| crystal | symmetry | method | result |
|---|---|---|---|
| Ba12Ir2Au5 | C2/m | DFT (r2SCAN) | average Ba Bader charge 1.02 e; average Ir Bader charge -1.90 e; average Au Bader charge -1.68 e |
| Hf5Fe4Ni | P4/mmm | DFT (r2SCAN) | volume per atom 15.6 A^3/atom |